First-principles data

As measured, unstrained BN (w-BN, P63mc) has a = 2.55, c = 4.213 Å (298 K, X-ray structural analysis). As measured, unstrained BN (w-BN, wurtzite-like, P63mc) has a density of 3.49 g/cm³. r2SCAN meta-GGA gives w-BN [P63mc] ((11-20) in-plane biaxial strain of -1%) a lattice constant a of 2.529 Å, a lattice constant c of 4.170 Å, a density of 3.548 g/cm³, a mean distance to the nearest neighbour of 1.549 Å, a shortest distance from N to its first shell of neighbours of 1.549 Å and a longest distance from N to its first shell of neighbours of 1.562 Å.
DFT-LDA gives RbC2O2 [C2/m] (remark: doubtful: it includes the strain energy of another functional's geometry) an energy of formation of -1.20 eV/atom.
rVV10 gives Fe6Co4NiPd [C2/m] a net moment of 1.99 μB/atom.
PET-OMat-S (machine-learned potential) gives ScYS3 [R3c] a volume of 23.2 Å³/atom.
r2SCAN meta-GGA gives NaIrSe2 [P-3m1] a volume of 20.5 Å³/atom.
r2SCAN meta-GGA predicts that CaMg5P4 [P-3m1] has an energy of formation of -0.96 eV/atom.
DFT (PBEsol) gives PtAg5 [P-62m] a resistivity times mean free path, ρλ (in the basal plane) of 10.04 10⁻¹⁶ Ω m², a resistivity times mean free path, ρλ (along c) of 10.89 10⁻¹⁶ Ω m², a Poisson's ratio (Hill average) of 0.368, a longitudinal speed of sound in a polycrystal of 3.954 km/s, a transverse speed of sound in a polycrystal of 1.807 km/s and an elastic Debye temperature of 239.1 K.
MACE-MPA-0 (machine-learned potential) predicts that CeSH [P63/mmc] has a lowest optical phonon at the zone centre (negative if imaginary) of 93.99 cm⁻¹.